DFT results

neutral Ir atom interacting with a neutral Pb atom in vacuum, lowest electronic state found, classical scattering by the repulsive part of the potential, by centre-of-mass energy
functional: scalar-relativistic PBE0
remark: not checked against measurements
cross section for momentum transfer at an energy of 100 eV: 6.03 Å²
cross section for momentum transfer at an energy of 300 eV: 4.03 Å²
cross section for momentum transfer at an energy of 1000 eV: 2.37 Å²
cross section for momentum transfer at an energy of 3000 eV: 1.38 Å²

neutral Cr atom interacting with a neutral Fe atom in vacuum, lowest electronic state found, classical scattering by the repulsive part of the potential, by centre-of-mass energy
functional: scalar-relativistic LDA
remark: not checked against measurements
cross section for momentum transfer at an energy of 100 eV: 2.79 Å²
cross section for momentum transfer at an energy of 300 eV: 1.78 Å²
cross section for momentum transfer at an energy of 1000 eV: 0.992 Å²
cross section for momentum transfer at an energy of 3000 eV: 0.519 Å²

an isolated pair of neutral As and Te atoms, lowest electronic state found, classical scattering by the repulsive part of the potential, by centre-of-mass energy
functional: scalar-relativistic LDA
remark: not checked against measurements
cross section for momentum transfer at an energy of 100 eV: 4.81 Å²
cross section for momentum transfer at an energy of 300 eV: 3.04 Å²
cross section for momentum transfer at an energy of 1000 eV: 1.71 Å²
cross section for momentum transfer at an energy of 3000 eV: 0.891 Å²

neutral H atom interacting with a neutral V atom in vacuum, lowest electronic state found, classical scattering by the repulsive part of the potential, by centre-of-mass energy
functional: scalar-relativistic r2SCAN
remark: not checked against measurements
cross section for momentum transfer at an energy of 100 eV: 0.786 Å²
cross section for momentum transfer at an energy of 300 eV: 0.355 Å²
cross section for momentum transfer at an energy of 1000 eV: 0.113 Å²
cross section for momentum transfer at an energy of 3000 eV: 0.0309 Å²

an isolated pair of neutral Si and Cs atoms, lowest electronic state found, classical scattering by the repulsive part of the potential, by centre-of-mass energy
functional: scalar-relativistic LDA
remark: not checked against measurements
cross section for momentum transfer at an energy of 100 eV: 4.64 Å²
cross section for momentum transfer at an energy of 300 eV: 2.62 Å²
cross section for momentum transfer at an energy of 1000 eV: 1.29 Å²
cross section for momentum transfer at an energy of 3000 eV: 0.606 Å²

neutral Nb atom interacting with a neutral Os atom in vacuum, lowest electronic state found, classical scattering by the repulsive part of the potential, by centre-of-mass energy
functional: scalar-relativistic CCSD(T)
remark: not checked against measurements; less sure, as one determinant describes the pair poorly
cross section for momentum transfer at an energy of 100 eV: 4.69 Å²
cross section for momentum transfer at an energy of 300 eV: 3.23 Å²
cross section for momentum transfer at an energy of 1000 eV: 1.93 Å²
cross section for momentum transfer at an energy of 3000 eV: 1.08 Å²

neutral Li atom interacting with a neutral O atom in vacuum, lowest electronic state found, classical scattering by the repulsive part of the potential, by centre-of-mass energy
functional: scalar-relativistic ωB97M-V
remark: not checked against measurements
cross section for momentum transfer at an energy of 100 eV: 0.804 Å²
cross section for momentum transfer at an energy of 300 eV: 0.352 Å²
cross section for momentum transfer at an energy of 1000 eV: 0.123 Å²
cross section for momentum transfer at an energy of 3000 eV: 0.0354 Å²

neutral As atom interacting with a neutral La atom in vacuum, lowest electronic state found, classical scattering by the repulsive part of the potential, by centre-of-mass energy
functional: scalar-relativistic PBE0
remark: not checked against measurements
cross section for momentum transfer at an energy of 100 eV: 5.22 Å²
cross section for momentum transfer at an energy of 300 eV: 3.21 Å²
cross section for momentum transfer at an energy of 1000 eV: 1.75 Å²
cross section for momentum transfer at an energy of 3000 eV: 0.921 Å²

an isolated pair of neutral O and Rb atoms, lowest electronic state found, classical scattering by the repulsive part of the potential, by centre-of-mass energy
functional: scalar-relativistic MP2
remark: not checked against measurements
cross section for momentum transfer at an energy of 100 eV: 2.62 Å²
cross section for momentum transfer at an energy of 300 eV: 1.59 Å²
cross section for momentum transfer at an energy of 1000 eV: 0.756 Å²
cross section for momentum transfer at an energy of 3000 eV: 0.335 Å²

neutral Ge atom interacting with a neutral Kr atom in vacuum, lowest electronic state found, classical scattering by the repulsive part of the potential, by centre-of-mass energy
functional: scalar-relativistic MP2
remark: not checked against measurements
cross section for momentum transfer at an energy of 100 eV: 4.32 Å²
cross section for momentum transfer at an energy of 300 eV: 2.58 Å²
cross section for momentum transfer at an energy of 1000 eV: 1.41 Å²
cross section for momentum transfer at an energy of 3000 eV: 0.738 Å²

an isolated pair of neutral F and Al atoms, lowest electronic state found, classical scattering by the repulsive part of the potential, by centre-of-mass energy
functional: scalar-relativistic CCSD(T)
remark: not checked against measurements
cross section for momentum transfer at an energy of 100 eV: 2.11 Å²
cross section for momentum transfer at an energy of 300 eV: 1.10 Å²
cross section for momentum transfer at an energy of 1000 eV: 0.454 Å²
cross section for momentum transfer at an energy of 3000 eV: 0.181 Å²

neutral N atom interacting with a neutral Si atom in vacuum, lowest electronic state found, classical scattering by the repulsive part of the potential, by centre-of-mass energy
functional: scalar-relativistic LDA
remark: not checked against measurements
cross section for momentum transfer at an energy of 100 eV: 1.93 Å²
cross section for momentum transfer at an energy of 300 eV: 0.968 Å²
cross section for momentum transfer at an energy of 1000 eV: 0.408 Å²

neutral Cu atom interacting with a neutral In atom in vacuum, lowest electronic state found, classical scattering by the repulsive part of the potential, by centre-of-mass energy
functional: scalar-relativistic LDA
remark: not checked against measurements
cross section for momentum transfer at an energy of 100 eV: 4.34 Å²
cross section for momentum transfer at an energy of 300 eV: 2.77 Å²
cross section for momentum transfer at an energy of 1000 eV: 1.49 Å²
cross section for momentum transfer at an energy of 3000 eV: 0.801 Å²

an isolated pair of neutral K and Co atoms, lowest electronic state found, classical scattering by the repulsive part of the potential, by centre-of-mass energy
functional: scalar-relativistic r2SCAN
remark: not checked against measurements
cross section for momentum transfer at an energy of 100 eV: 2.98 Å²
cross section for momentum transfer at an energy of 300 eV: 1.80 Å²
cross section for momentum transfer at an energy of 1000 eV: 0.974 Å²
cross section for momentum transfer at an energy of 3000 eV: 0.470 Å²

neutral Sn atom interacting with a neutral Tl atom in vacuum, lowest electronic state found, classical scattering by the repulsive part of the potential, by centre-of-mass energy
functional: scalar-relativistic Hartree-Fock
remark: not checked against measurements
cross section for momentum transfer at an energy of 100 eV: 5.95 Å²
cross section for momentum transfer at an energy of 300 eV: 3.94 Å²
cross section for momentum transfer at an energy of 1000 eV: 2.28 Å²
cross section for momentum transfer at an energy of 3000 eV: 1.27 Å²

an isolated pair of neutral Mg and Tl atoms, lowest electronic state found, classical scattering by the repulsive part of the potential, by centre-of-mass energy
functional: scalar-relativistic PBE0
remark: not checked against measurements
cross section for momentum transfer at an energy of 100 eV: 4.07 Å²
cross section for momentum transfer at an energy of 300 eV: 2.48 Å²
cross section for momentum transfer at an energy of 1000 eV: 1.26 Å²
cross section for momentum transfer at an energy of 3000 eV: 0.630 Å²